{"formula": "Zr3Ti3GeSi2", "sg": "P-62m", "xc": "r²SCAN", "density of states within about 0.2 eV of the Fermi level [states/eV per atom]": 0.592}
{"formula": "Rb2CrF5", "sg": "P4/mmm", "xc": "r²SCAN", "largest spin moment on one atom [μB]": 2.522}
{"formula": "(010)-oriented HgZnSSe surface", "sg": "Pm", "case": "film thickness 10.1 Å", "xc": "HSE06", "ionization potential [eV]": 6.20}
{"formula": "Fe3Pt2", "case": "(001) film, about 9 Å thick ({100} on the underlying cubic axes), with Co for the outermost Fe", "xc": "vdW-DF-cx+SOC", "density of states within about 0.2 eV of the Fermi level [states/eV per atom]": 1.404, "largest spin moment on one atom [μB]": 2.826, "largest orbital moment on one atom, in size [μB]": 0.095}
{"formula": "La2CuAl6Si4", "sg": "R-3m", "case": "substitutional Sr impurity at the La site (Sr_La), 1-in-8 replacement", "xc": "r2SCAN+SOC", "density of states within about 0.4 eV of the Fermi level [states/eV per atom]": 0.251}
{"formula": "Ti2Co3Al", "sg": "P4/mmm", "case": "neutral Co vacancy (next to 4 Al and 4 Ti), 24-atom cell", "xc": "PBEsol", "density of states within about 0.4 eV of the Fermi level [states/eV per atom]": 0.860, "spin polarisation near the Fermi level [%]": 13.11, "net spin moment of the cell [μB]": 4.333, "largest spin moment on one atom [μB]": 0.801}
{"formula": "Zr3NbTe8", "sg": "R-3m", "case": "substitutional Ta impurity at the Nb site (Ta_Nb), 1-in-4 replacement", "xc": "r2SCAN+D3(BJ)", "lattice constant a [Å]": 7.785, "lattice constant c [Å]": 21.01, "mean distance from the doped site to its 6 nearest neighbours [Å]": 2.816, "change in volume per atom [%]": 0.022}
{"formula": "Heusler TiCo2Al", "sg": "Fm-3m", "case": "(110) surface, 8.1 Å film", "xc": "PBEsol", "work function [eV]": 4.52}
{"formula": "WMo3Se7Te", "sg": "Pm", "case": "neutral missing Se atom (v_Se) (site 7 of 7), 24-site supercell, all Δμ = 0 relative to the elemental phases", "xc": "HSE06", "remark": "doubtful: it includes the strain energy of another functional's geometry", "formation energy [eV]": 3.10}
{"formula": "LiBaBi", "sg": "P4/nmm", "xc": "HSE06", "calculated band gap [eV]": 0.63}
{"formula": "NbMoS2Se2", "sg": "Imm2", "case": "neutral missing Se atom (v_Se) (next to 3 Mo), 24-site supercell, all Δμ = 0 relative to the elemental phases", "xc": "rVV10", "formation energy [eV]": 2.91}
{"formula": "TiTaN", "sg": "P3m1", "case": "O substituting for N, 1 in 9", "xc": "MACE-MPA-0 (machine-learned potential)", "substitution energy [eV]": -1.12}
{"formula": "MgGeP2", "sg": "I-42d", "case": "substitutional Ag impurity at the Mg site (Ag_Mg), 1-in-10 replacement", "xc": "PBEsol", "remark": "doubtful", "net spin moment of the cell [μB]": 0.295, "largest spin moment on one atom [μB]": 0.036}
{"formula": "Hf2InN", "sg": "R3m", "xc": "PET-OMat-S (machine-learned potential)", "bulk modulus [GPa]": 140}
{"formula": "Mg3Pt12Ge", "sg": "P4/mmm", "case": "neutral Mg-on-Pt antisite (Mg_Pt) (site 3 of 5), supercell of 32 atoms", "xc": "optPBE-vdW", "density of states within about 0.4 eV of the Fermi level [states/eV per atom]": 0.641}
{"formula": "BaPdAs", "case": "(11-20) film, about 9 Å thick, with Ni for the outermost Pd", "xc": "vdW-DF2", "density of states within about 0.2 eV of the Fermi level [states/eV per atom]": 0.951}
{"formula": "(010)-oriented Mg2ZnO3 surface", "sg": "Ama2", "case": "film thickness 4.0 Å", "xc": "HSE06", "mean distance to the nearest neighbour [Å]": 1.830, "distance between the film's outermost nuclei [Å]": 1.894, "shortest distance between two atoms [Å]": 1.759}
{"formula": "tetradymite-type Bi2Te2Se", "case": "substitutional Br impurity at the Te site (Br_Te), 1-in-14 replacement", "xc": "LDA", "substitution energy [eV]": -0.50}
{"formula": "YZr4N4", "sg": "I4/m", "case": "(001) surface, 4.5 Å film", "xc": "mBEEF", "work function [eV]": 2.39}
{"formula": "GaAlSeS", "sg": "P-3m1", "case": "neutral missing S atom (v_S), 32-site supercell, all Δμ = 0 relative to the elemental phases", "xc": "r2SCAN+D3(BJ)", "remark": "doubtful: the cell, or its vacuum, may be too small for this result", "formation energy [eV]": 3.27}
{"formula": "Sc2Pd2Sn", "sg": "P4/mbm", "xc": "rVV10", "density of states within about 0.4 eV of the Fermi level [states/eV per atom]": 0.534}
{"formula": "(11-20)-oriented CoAgAl2 surface", "sg": "P-3m1", "case": "film thickness 8.5 Å", "xc": "r²SCAN", "mean distance to the nearest neighbour [Å]": 2.453, "distance between the film's outermost nuclei [Å]": 7.258, "shortest distance between two atoms [Å]": 2.308}
{"formula": "La2Pd3AuSb4", "sg": "P-4m2", "xc": "r2SCAN+SOC", "density of states within about 0.4 eV of the Fermi level [states/eV per atom]": 0.364}
{"formula": "(110)-oriented BaPt2Sb2 surface", "sg": "C2/m", "case": "film thickness 9.5 Å", "xc": "HSE03", "remark": "doubtful: it includes the strain energy of another functional's geometry", "surface energy [J/m²]": 0.60}
{"formula": "CdGa2Se2Te2", "sg": "P1", "case": "substitutional Ge impurity at the Ga site (Ge_Ga) (site 1 of 2), 1-in-10 replacement", "xc": "HSE12s", "calculated widest gap near the Fermi level [eV]": 0.953, "calculated gap between filled and empty levels [eV]": 0.546, "net spin moment of the cell [μB]": 1, "largest spin moment on one atom [μB]": 0.140}
{"formula": "VSe", "sg": "Cmcm", "case": "substitutional W impurity at the vanadium site (W_V), 1-in-16 replacement", "xc": "PBEsol", "calculated gap between filled and empty levels [eV]": 0.000}
{"formula": "Ga5Al2P4Sb3", "sg": "Cm", "case": "neutral Al-on-Ga antisite (site 4 of 5), 42-atom cell, from the pure elements", "xc": "PBEsol", "formation energy [eV]": -0.02}
{"formula": "WAl5", "sg": "P-1", "case": "neutral W-on-Al antisite (W_Al) (next to 9 Al and 3 W), 36-atom cell, W-rich growth conditions", "xc": "PBEsol", "formation energy [eV]": 0.57}
{"formula": "(010)-oriented FeBi2F8 surface", "sg": "C2/m", "case": "film thickness 11.0 Å", "xc": "HISS", "remark": "doubtful: it includes the strain energy of another functional's geometry", "surface energy [J/m²]": 0.40}
{"formula": "LaTa4O12", "sg": "Im-3m", "xc": "HSE06", "density of states within about 0.4 eV of the Fermi level [states/eV per atom]": 0.269}
{"formula": "HfNiGe2", "sg": "P2_1/m", "xc": "HSE06", "calculated band gap [eV]": 0.00}
{"formula": "(010)-oriented Cu2ZnSiS3Te surface", "sg": "Cm", "case": "film thickness 11.3 Å", "xc": "HSE06", "surface energy [J/m²]": 0.37}